{"formula": "reaction ZnFBr(g) + e⁻ → ZnF⁺(g) + Br(g) + 2e⁻", "xc": "CCSD(T)//ωB97X-D3(BJ)", "remark": "not checked against measurements", "thermochemical reaction threshold ΔE(0 K) [eV]": 13.25}
{"formula": "gas-phase dissociative electron attachment e⁻ + SiHMe2 → SiHMe⁻ + CH3", "xc": "CCSD(T)//ωB97X-D3(BJ)", "remark": "not checked against measurements", "thermochemical reaction threshold ΔE(0 K) [eV]": 1.99}
{"formula": "gas-phase dissociative ionization e⁻ + Rh(allyl)(CO)3 → Rh(allyl)(CO)2 + CO⁺ + 2 e⁻", "xc": "ωB97M-V//ωB97X-D3(BJ)", "remark": "not checked against measurements", "thermochemical reaction threshold ΔE(0 K) [eV]": 14.52}
{"formula": "gas-phase dissociative ionization e⁻ + SnMe3(OSiH3) → SnMe3 + SiH3O⁺ (rearranged) + 2 e⁻", "xc": "B2GP-PLYP-D3(BJ)//ωB97X-D3(BJ)", "remark": "not checked against measurements", "thermochemical reaction threshold ΔE(0 K) [eV]": 10.58}
{"formula": "gas-phase dissociative ionization e⁻ + tBuCOOH → (CH3)2CC(O)OH + CH3⁺ + 2 e⁻", "case": "parent molecule: pivalic acid", "xc": "PBE0-D3(BJ)//ωB97X-D3(BJ)", "thermochemical reaction threshold ΔE(0 K) [eV]": 13.11}
{"formula": "reaction Ir(CO)(PF3)(g) + e⁻ → Ir(PF3)⁻(g) + CO(g)", "xc": "B2GP-PLYP-D3(BJ)//ωB97X-D3(BJ)", "remark": "not checked against measurements; includes a large, rough spin-orbit shift; a ground state's spin is unsure", "thermochemical reaction threshold ΔE(0 K) [eV]": 0.62}
{"formula": "the gas-phase dissociative electron attachment e⁻ + HCOOMe → CH2OCHO⁻ + H", "case": "parent molecule: methyl formate", "xc": "r²SCAN-D4//ωB97X-D3(BJ)", "remark": "not checked against measurements", "thermochemical reaction threshold ΔE(0 K) [eV]": 3.42}
{"formula": "the gas-phase dissociative electron attachment e⁻ + ZrF2Cl → ZrF2 + Cl⁻", "xc": "CCSD(T)//ωB97X-D3(BJ)", "remark": "not checked against measurements; a ground state's spin is unsure", "thermochemical reaction threshold ΔE(0 K) [eV]": 1.87}
{"formula": "gas-phase dissociative electron attachment e⁻ + GeMe3(NEtMe) → GeMe3⁻ + NEtMe", "xc": "ωB97M-V//ωB97X-D3(BJ)", "remark": "not checked against measurements", "thermochemical reaction threshold ΔE(0 K) [eV]": 1.97}
{"formula": "dissociative ionization of gaseous GeF3Cl into GeF3 + Cl⁺ + 2 e⁻ by electron impact", "xc": "CCSD(T)//ωB97X-D3(BJ)", "remark": "not checked against measurements", "thermochemical reaction threshold ΔE(0 K) [eV]": 16.98}
{"formula": "the gas-phase dissociative ionization e⁻ + SiH2(OMe)2 → SiH2(OMe) + OCH3⁺ (rearranged) + 2 e⁻", "xc": "PBE0-D3(BJ)//ωB97X-D3(BJ)", "remark": "not checked against measurements", "thermochemical reaction threshold ΔE(0 K) [eV]": 12.09}
{"formula": "gas-phase dissociative ionization e⁻ + ZrH(NHMe)3 → ZrH(NHMe)2 + NHMe⁺ (rearranged) + 2 e⁻", "xc": "ωB97M-V//ωB97X-D3(BJ)", "remark": "not checked against measurements", "thermochemical reaction threshold ΔE(0 K) [eV]": 10.06}
{"formula": "reaction VBr4(g) + e⁻ → VBr3⁺(g) + Br⁻(g) + e⁻", "xc": "CCSD(T)//ωB97X-D3(BJ)", "remark": "not checked against measurements; some of this molecule's thresholds have a large triples correction", "thermochemical reaction threshold ΔE(0 K) [eV]": 8.03}
{"formula": "gas-phase dissociative ionization e⁻ + Ru(EtCp) → Ru⁺ + EtCp + 2 e⁻", "xc": "CCSD(T)//ωB97X-D3(BJ)", "remark": "not checked against measurements; a large triples correction; an atom's spin-orbit lowering may be too small", "thermochemical reaction threshold ΔE(0 K) [eV]": 10.64}
{"formula": "e + AlCl3(THF) → AlCl3⁻ + THF (dissociative attachment, gas phase)", "case": "thf: tetrahydrofuran", "xc": "ωB97M-V//ωB97X-D3(BJ)", "remark": "not checked against measurements", "thermochemical reaction threshold ΔE(0 K) [eV]": 0.37}
{"formula": "electron-impact cracking of SiCl2(NH2)2 gas to SiCl2(NH2)⁺ + NH2 + 2e⁻", "xc": "r²SCAN-D4//ωB97X-D3(BJ)", "remark": "not checked against measurements", "thermochemical reaction threshold ΔE(0 K) [eV]": 11.55}
{"formula": "gas-phase ion-pair process e⁻ + Nb(SH)2 → Nb(SH)⁺ + SH⁻ + e⁻", "xc": "B2GP-PLYP-D3(BJ)//ωB97X-D3(BJ)", "remark": "not checked against measurements", "thermochemical reaction threshold ΔE(0 K) [eV]": 8.54}
{"formula": "the gas-phase dissociative electron attachment e⁻ + RhOCl → RhCl⁻ + O", "xc": "r²SCAN-D4//ωB97X-D3(BJ)", "remark": "not checked against measurements", "thermochemical reaction threshold ΔE(0 K) [eV]": 2.67}
{"formula": "the gas-phase ion-pair formation e⁻ + pyrrolidine → C4H8N⁺ (SMILES [CH]1CCCN1) + H⁻ + e⁻", "xc": "ωB97M-V//ωB97X-D3(BJ)", "remark": "not checked against measurements", "thermochemical reaction threshold ΔE(0 K) [eV]": 8.26}
{"formula": "gas-phase dissociative electron attachment e⁻ + HfF4(NHMe2) → HfF3(NHMe2)⁻ + F", "xc": "PBE0-D3(BJ)//ωB97X-D3(BJ)", "remark": "not checked against measurements", "thermochemical reaction threshold ΔE(0 K) [eV]": 6.42}
{"formula": "the gas-phase dissociative ionization e⁻ + BH2Ph → BH2 + Ph⁺ + 2 e⁻", "xc": "PBE0-D3(BJ)//ωB97X-D3(BJ)", "remark": "not checked against measurements", "thermochemical reaction threshold ΔE(0 K) [eV]": 13.27}
{"formula": "the gas-phase dissociative ionization e⁻ + CF3CH2CH3 → CF3CH2CH2 + H⁺ + 2 e⁻", "case": "parent molecule: 1,1,1-trifluoropropane", "xc": "CCSD(T)//ωB97X-D3(BJ)", "thermochemical reaction threshold ΔE(0 K) [eV]": 17.95}
{"formula": "gas-phase ion-pair formation e⁻ + GaCl2(OSiMe3) → GaCl2⁻ + OSiMe3⁺ (rearranged) + e⁻", "xc": "ωB97M-V//ωB97X-D3(BJ)", "remark": "not checked against measurements", "thermochemical reaction threshold ΔE(0 K) [eV]": 7.24}
{"formula": "gas-phase dissociative electron attachment e⁻ + SnCl3(OPh) → SnCl3⁻ + OPh", "xc": "B2GP-PLYP-D3(BJ)//ωB97X-D3(BJ)", "remark": "not checked against measurements; spin-contaminated", "thermochemical reaction threshold ΔE(0 K) [eV]": -1.57}